amorphous InGaZnO4 of low density (4.75 g/cm³), O atom (bonded to 2 In and 1 Zn at 1.92 to 2.13 Å), defect-free, quenched sample 7 by r²SCAN with semicore states (remark: such values missed their lab check; a learned potential made the glass) => C_Q (e²qQ/h) of ¹⁷O -5.08 MHz
amorphous In-Zn-O with In:Zn = 1:1, O atom (bonded to 2 In and 2 Zn; 3.61 Å from the defect) at interstitial H (charge +1; as a hydroxyl; nearest metals Zn at 2.2 Å, Zn at 2.3 Å, In at 2.4 Å, Zn at 2.8 Å and In at 2.9 Å) by r²SCAN (remark: such values missed their lab check; a learned potential made the glass; the sign means little, as η is near 1) => C_Q (e²qQ/h) of ¹⁷O 1.44 MHz, asymmetry parameter η of the electric field gradient tensor 0.97
amorphous In-Ga oxide (In:Ga = 3:1), O atom (bonded to 3 In and 1 Ga; 2.68 Å from the defect) at an O vacancy holding two H (charge +2; as one H on metal and a hydroxyl; the missing O was bonded to 2 In and 2 Ga; nearest metals Ga at 2.0 Å, In at 2.2 Å, Ga at 2.2 Å, In at 2.7 Å and Ga at 3.4 Å) by HSE06 on r²SCAN geometries (remark: such values missed their lab check; a learned potential made the glass) => C_Q (e²qQ/h) of ¹⁷O 2.85 MHz
amorphous In-Ga-Zn oxide (In:Ga:Zn = 1:1:2), O atom (bonded to 2 In and 2 Zn; 2.90 Å from the defect) at an O vacancy (charge 0; the missing O was bonded to 1 In, 1 Ga and 2 Zn; nearest metals Zn at 1.6 Å, Zn at 1.7 Å, In at 2.1 Å, Ga at 2.9 Å and Ga at 3.7 Å) by HSE06 on r²SCAN geometries (remark: such values missed their lab check; a learned potential made the glass; includes a lasting rearrangement of the glass) => C_Q (e²qQ/h) of ¹⁷O 2.61 MHz